Simulation summary

Crystal & Symmetry & System & Functional & Remark & Result \\
\hline
monoclinic TiPdSi$_{2}$ & P2$_{1}$/m & (0 1 0) face, 5.3 Å thin film & vdW-DF-cx & - & density of states within about 0.2 eV of the Fermi energy 0.623 states/eV per atom \\
monoclinic Co$_{4}$HfZrSi$_{4}$ & C2/m & (0 1 0) face, 3.7 Å thin film & GGA-PBEsol & - & density of states within about 0.2 eV of the Fermi energy 0.927 states/eV per atom \\
bcc iron & Im-3m & (1 1 1) face, 12.1 Å thin film & GGA-PBEsol & doubtful & density of states within about 0.2 eV of the Fermi energy 1.135 states/eV per atom \\
monoclinic MgCo$_{3}$O$_{4}$ & C2/m & - & GGA-PBEsol & not the ground state & density of states within about 0.2 eV of the Fermi energy 0.717 states/eV per atom; degree of spin polarisation around E$_{F}$ -97.84 %; largest local spin magnetic moment μ$_{spin}$ 2.490 μ_B \\